rhombohedral Sc3V13C14 in No. 155; DFT-r2SCAN; mass density 5.29 g/cm^3; energy above the convex hull of competing phases 60 meV atom⁻¹; cohesive energy 6.58 eV/atom; density of states at the Fermi level 0.33 per eV per atom
Be2BPN4 in P21/c; DFT-r2SCAN; mass density 3.23 g/cm^3; energy above the convex hull of competing phases 91 meV atom⁻¹; cohesive energy 5.67 eV/atom